With r2SCAN, we obtain for a hydrogen interstitial defect neighboring a substitutional sulfur atom in diamond (carbon) (total magnetic moment 1 μB for q = 0 and 0 μB for q = -1) (remark: one charge would lose its carrier to a band; such values missed their lab check) a PL band width W(0 K) for hole capture by the -1 state of 0.30 eV.
With RPBE on rescaled r2SCAN geometries, we obtain for one N atom captured by the Ti monovacancy in pentatitanium trisilicide (Ti5Si3) in No. 193 (ground-state Ti vacancy site, 5 Ti around N, vacancy formation counted, N referenced to gas-phase N2, removed Ti to the element) (remark: not checked against measurements; a site further from the vacancy may bind it more) a heat of solution without zero-point correction of 0.54 eV and a solution energy including r2SCAN zero-point energy of 0.55 eV.
With r2SCAN on HSE06 geometries, we obtain for a gold atom occupying an aluminum lattice site in alpha-alumina in No. 167 (charge +1, spin 1/2, about C1 symmetry, nucleus: Au with 6 O at 1.97 to 2.16 Å, part of the defect and with the most spin) (remark: transition-metal guests' couplings missed their lab check; the orbital term is left out, and may be large) a ¹⁹⁷Au isotropic hyperfine coupling constant of -87.3 MHz and a gold-197 anisotropic hf parameter b (A∥ = a + 2b) of 18.7 MHz.
Calculations on a zirconium–oxygen divacancy in ordered Hf0.5Zr0.5O2 in No. 7 (on the O sublattice with 2 Hf and 1 Zr neighbours, average bond length 2.11 Å, total magnetization 0 μB for q = +2 and 1 μB for q = +1, in a metastable structure at q = +2) with HSE06 (remark: a lower electronic state was found; one charge would lose its carrier to a band; such energies were too low in their lab check) yield a vertical emission energy for radiative electron capture at charge state +2 of 3.94 eV.
With RPBE//r2SCAN+rVV10, we obtain for the reaction GaCl3(g) → GaCl2* + Cl* (dissociative adsorption; GaCl2 goes to the P atom and Cl to the In atom) at two bonded surface atoms (bare In and bare P) on unpassivated clean InP(110) surface (1.47 nm² supercell) (remark: r2SCAN+rVV10 missed its lab check on barriers) a surface reaction barrier from the adsorbed reactant, E_act of 0.65 eV, a ΔE_TS with reactants at infinite separation as reference of -0.63 eV and a backward reaction barrier of 0.01 eV.
With HSE06 ΔSCF on r2SCAN+rVV10 geometries, we obtain for a surface Si atom (bonded to 3 N, and to O of the adsorbate; 0.3 Å below the adsorbate-free surface's top heavy atom) beside intact adsorbed dicobalt hexacarbonyl tert-butylacetylene on bare (0001) β-Si3N4 (surface coverage 0.67 nm⁻²) (remark: its lab check passed, but had no case like this; the surface is metastable, as it has a lower form; partly dissociated, with a bond stretched by over 18%; at best metastable, as a reacted form is lower; a bond of the surface opens) a Si 2p3/2 core ionization energy (relative to the vacuum level of the surface with no adsorbate, calibrated using one experimental peak) of 107.62 eV and a Si 2p3/2 core-level shift with respect to the substrate line of 0.81 eV.
With r2SCAN ΔSCF, we obtain for Al on Y's site next to interstitial O in cubic Y2O3 in Ia-3 (charge 0, on the Y site with 6 O at 2.25 to 2.33 Å, atom: O with 1 O at 1.49 Å, 1 Al at 1.92 Å and 2 Y at 2.46 to 2.61 Å, part of the defect) (remark: such values missed their lab check) an O 1s BE shift vs. pristine crystal of 2.70 eV, an initial-state term of ΔE_B(O 1s) (defective minus perfect crystal) of 2.47 eV and a final-state term of the O 1s CLS (referenced to the defect-free bulk) of 0.23 eV.
With r2SCAN+rVV10 with HSE06 band edges + a polaron self-interaction correction, we obtain for a lithium atom occupying a magnesium lattice site in ordered Mg0.75Cd0.25Te in No. 215 (chemically ordered alloy, growth conditions giving the lowest formation energy, Δμ(Li) = -1.72 eV, Δμ(Mg) = -1.96 eV with respect to elemental Li and Mg) (remark: not checked against measurements) a defect formation energy at the valence band maximum (q = 0) of 1.08 eV.